First-principles data

[LDA] NaBSe2 [P3m1]: E_form = -0.1 eV atom⁻¹
[MACE-MPA-0 (machine-learned potential)] Ta2LiNaS6 [R3]: E_form = -0.9 eV atom⁻¹